## rhombohedral ordered GeSe0.4Te0.6 in R-3m
DFT-r2SCAN results
remark: doubtful: the gap is so narrow that the bands may be inverted
directionally averaged hole effective mass (harmonic mean): 0.019 m_0